Formula	Space group	System	Theory	Remark	Result
MnFeAl₂ (110)	Fm3̄m, cubic	t_film = 4.1 Å	PBEsol+DMFT	-	maximum PM-phase persistent d-shell moment 3.068 μB; max. instantaneous d moment 3.303 μB
tetragonal SrCuO₂	-	Sc-on-Sr substitution, substituted fraction x = 1/8	PBEsol+DMFT	-	maximum PM-phase persistent d-shell moment 0.104 μB; max. instantaneous d moment 0.689 μB
TaCoGe	P4̄3m, cubic	-	PBEsol+DMFT	-	maximum PM-phase persistent d-shell moment 0.074 μB; max. instantaneous d moment 1.427 μB; m*/m_band 1.093
Pt₂NiGa	P4/mmm, tetragonal	Al-on-Ga substitution, substituted fraction x = 1/8	PBEsol+DMFT	-	maximum PM-phase persistent d-shell moment 0.326 μB; max. instantaneous d moment 1.043 μB
betaII-Li₂FeSiO₄	-	-	PBEsol+DMFT	-	maximum PM-phase persistent d-shell moment 3.852 μB; max. instantaneous d moment 3.872 μB
La2FeAlO6	I4/m	-	PBEsol+DMFT	not the ground state	maximum PM-phase persistent d-shell moment 4.674 μB; max. instantaneous d moment 4.703 μB
Sr₂CuNiGeSi	Pmm2, orthorhombic	-	PBEsol+DMFT	-	maximum PM-phase persistent d-shell moment 0.062 μB; max. instantaneous d moment 0.972 μB; m*/m_band 1.094
K₂RuBr₆	C2/m, monoclinic	-	PBEsol+DMFT	-	maximum PM-phase persistent d-shell moment 1.757 μB; max. instantaneous d moment 2.148 μB
V2IrC	R3m	(11-20) surface, 4.2 Å film	PBEsol+DMFT	-	maximum PM-phase persistent d-shell moment 0.243 μB; max. instantaneous d moment 1.815 μB; m*/m_band 1.119
D03-ordered Fe₃Al	-	Hg-on-Al substitution, substituted fraction x = 1/8	PBEsol+DMFT	-	maximum PM-phase persistent d-shell moment 2.344 μB; max. instantaneous d moment 2.629 μB
VRh₅	-	(010) thin film, thickness of about 11 Å, with substitution of the outermost Rh by Ir	PBEsol+DMFT	-	maximum PM-phase persistent d-shell moment 0.111 μB; max. instantaneous d moment 1.792 μB; m*/m_band 1.117
Li2TiTeO6	R3	-	PBEsol+DMFT	-	maximum PM-phase persistent d-shell moment 0.000 μB; max. instantaneous d moment 1.153 μB
BaFeSi3	I4mm	-	PBEsol+DMFT	-	maximum PM-phase persistent d-shell moment 0.583 μB; max. instantaneous d moment 1.786 μB; m*/m_band 1.484
Mn₃Pt₂Ni₅	Pmmm, orthorhombic	-	PBEsol+DMFT	-	maximum PM-phase persistent d-shell moment 3.649 μB; max. instantaneous d moment 3.784 μB
ZrRhAs	F-43m	neutral Zr-on-Rh antisite, 24-atom cell	PBEsol+DMFT	-	maximum PM-phase persistent d-shell moment 0.049 μB; max. instantaneous d moment 1.189 μB
FeRh₂Pt (100)	I4̄m2, tetragonal	t_film = 3.8 Å	PBEsol+DMFT	-	maximum PM-phase persistent d-shell moment 2.915 μB; max. instantaneous d moment 3.058 μB
HfFe₂Ge (110)	Fm3̄m, cubic	t_film = 12.5 Å	PBEsol+DMFT	-	maximum PM-phase persistent d-shell moment 0.972 μB; max. instantaneous d moment 2.020 μB; m*/m_band 1.859
Cu₂MnZrS₄	Fmm2, orthorhombic	neutral Cu-on-Zr antisite defect, 32-atom simulation cell	PBEsol+DMFT	-	maximum PM-phase persistent d-shell moment 4.656 μB; max. instantaneous d moment 4.695 μB
CoFe	Pm-3m	(110) surface, 7.9 Å film	PBEsol+DMFT	-	maximum PM-phase persistent d-shell moment 2.612 μB; max. instantaneous d moment 2.804 μB
Hf₂NbCr₂C₅	R3m, rhombohedral	neutral Hf-on-Nb antisite defect, 40-atom simulation cell	PBEsol+DMFT	-	maximum PM-phase persistent d-shell moment 1.176 μB; max. instantaneous d moment 2.211 μB
CoCuAl4	P3m1	Ga substituting for Al (next to 9 Al and 3 Cu), 1 in 16	PBEsol+DMFT	-	maximum PM-phase persistent d-shell moment 0.355 μB; max. instantaneous d moment 1.386 μB
ZrFeCo₂	C2/m, monoclinic	-	PBEsol+DMFT	-	maximum PM-phase persistent d-shell moment 1.621 μB; max. instantaneous d moment 2.269 μB
AgCrTiS₄	P2/m, monoclinic	-	PBEsol+DMFT	-	maximum PM-phase persistent d-shell moment 3.042 μB; max. instantaneous d moment 3.279 μB
SrNiGe₃	I4mm, tetragonal	neutral Ge vacancy (6-fold site), 25-atom simulation cell	PBEsol+DMFT	-	maximum PM-phase persistent d-shell moment 0.044 μB; max. instantaneous d moment 0.973 μB
L21 MnCo₂Ge	-	As-on-Co substitution, 6.25% As-doped	PBEsol+DMFT	-	maximum PM-phase persistent d-shell moment 3.410 μB; max. instantaneous d moment 3.589 μB
Pt₂PdNi₆	P4₂/mnm, tetragonal	-	PBEsol+DMFT	-	maximum PM-phase persistent d-shell moment 0.363 μB; max. instantaneous d moment 1.055 μB; m*/m_band 2.047
HfRu₂Ge (110)	Fm3̄m, cubic	t_film = 4.4 Å	PBEsol+DMFT	-	maximum PM-phase persistent d-shell moment 0.123 μB; max. instantaneous d moment 1.482 μB; m*/m_band 1.169
alpha-Cr	-	As on a lattice site, substituted fraction x = 1/32	PBEsol+DMFT	-	maximum PM-phase persistent d-shell moment 0.134 μB; max. instantaneous d moment 1.938 μB
Ca₂MnNi₃As₄	C222, orthorhombic	-	PBEsol+DMFT	-	maximum PM-phase persistent d-shell moment 3.391 μB; max. instantaneous d moment 3.563 μB
SrPdF₆	R3̄, rhombohedral	neutral Sr interstitial, 32-atom simulation cell	PBEsol+DMFT	-	maximum PM-phase persistent d-shell moment 1.812 μB; max. instantaneous d moment 1.858 μB
Li2MnBr5	Cm	Ti substituting for Mn, 1 in 4	PBEsol+DMFT	-	maximum PM-phase persistent d-shell moment 4.625 μB; max. instantaneous d moment 4.668 μB
Ca3Cu2Mn2As4	P-3m1	-	PBEsol+DMFT	-	maximum PM-phase persistent d-shell moment 3.913 μB; max. instantaneous d moment 4.011 μB